{"formula": "barium nickel phosphide (BaNi3P7)", "sg": "R3m", "case": "(12-32) facet", "xc": "r2SCAN meta-GGA", "γ_surf [J/m^2]": 0.3}
{"formula": "(SF3)(BF4)", "sg": "I-42m", "case": "(101) surface", "xc": "r2SCAN meta-GGA", "γ_surf [J/m^2]": 0.0}
{"formula": "intermetallic Pd3CuZn5", "sg": "P-31m", "case": "(0001) facet", "xc": "r2SCAN meta-GGA", "γ_surf [J/m^2]": 1.3}
{"formula": "Lu3BiMo2O12", "sg": "P-1", "case": "(010) surface", "xc": "r2SCAN+U", "γ_surf [J/m^2]": 0.8}
{"formula": "iridium platinum phosphide (Ir2Pt3P10)", "sg": "P21/c", "case": "(100) facet", "xc": "r2SCAN meta-GGA", "remark": "may be polar", "γ_surf [J/m^2]": 1.5}
{"formula": "scheelite LuVO4", "case": "(001) facet", "xc": "r2SCAN meta-GGA", "γ_surf [J/m^2]": 0.9}
{"formula": "CaCo2SiO6", "sg": "C2/m", "case": "(001) facet, spin-unpolarized", "xc": "r2SCAN+rVV10", "γ_surf [J/m^2]": 1.5}
{"formula": "chromium ruthenium boride (CrRuB4)", "sg": "Pmma", "case": "(011) facet, spin-unpolarized", "xc": "r2SCAN meta-GGA", "γ_surf [J/m^2]": 2.9}